Computed values

ωB97M(2)//PBE0-D3(BJ) predicts that the gas-phase reaction [GaMe2(vinyl)]2 → 2 GaMe2(vinyl) (remark: not checked against measurements) has a dissociation enthalpy at 298 K of 65.6 kJ/mol.
r2SCAN-D4//PBE0-D3(BJ) gives the gas-phase reaction [InCl2(SH)]2 → 2 InCl2(SH) (remark: not checked against measurements) a dissociation enthalpy at 298 K of 142.8 kJ/mol.
PBE0-D3(BJ) gives the gas-phase reaction [YH3]2 → 2 YH3 (remark: not checked against measurements) a dissociation enthalpy at 298 K of 293.8 kJ/mol and a reaction entropy at 298 K and 1 bar of 192 J/(mol K).
PBE0-D3(BJ) gives the gas-phase reaction [SiH2]2 → 2 SiH2 (remark: not checked against measurements) a dissociation enthalpy at 298 K of 282.6 kJ/mol and a reaction entropy at 298 K and 1 bar of 145 J/(mol K).
CCSD(T)//PBE0-D3(BJ) gives the gas-phase reaction [Hf(OH)4]2 → 2 Hf(OH)4 (remark: not checked against measurements) a dissociation enthalpy at 298 K of 154.3 kJ/mol.
r2SCAN-D4//PBE0-D3(BJ) predicts that the gas-phase reaction [BH2F]2 → 2 BH2F (remark: not checked against measurements) has a dissociation enthalpy at 298 K of 84.6 kJ/mol.
ωB97M-V//PBE0-D3(BJ) gives the gas-phase reaction [GaCl2(NH2)]2 → 2 GaCl2(NH2) (remark: not checked against measurements) a dissociation enthalpy at 298 K of 225.3 kJ/mol, a Gibbs energy of reaction at 298 K and 1 bar of 160 kJ/mol, a Gibbs energy of reaction at 500 K and 1 bar of 113 kJ/mol and a Gibbs energy of reaction at 700 K and 1 bar of 66 kJ/mol.
PBE0-D3(BJ) predicts that the gas-phase reaction [SnH2]2 → 2 SnH2 (remark: not checked against measurements) has a dissociation enthalpy at 298 K of 166.3 kJ/mol and a reaction entropy at 298 K and 1 bar of 149 J/(mol K).